Simulation summary

Q: What does DFT (PBEsol) give for cubic antiperovskite Ca₃AuN?
A: The bulk modulus B0 is 60 GPa.

Experimentally, CdTe (F-43m) has a bulk modulus of 42.4 GPa (cubic, 298 K).
Task: estimate the r2SCAN meta-GGA result for zinc-blende cadmium telluride (No. 216).
Answer: bulk modulus B0 41 GPa

Q: What does DFT (PBEsol) give for ZnHg3Se4 (P-43m)?
A: The bulk modulus B0 is 54 GPa.

Task: estimate the SevenNet-0 (machine-learned potential) result for PbFeCO2 (P4/mmm).
Answer: bulk modulus B0 92 GPa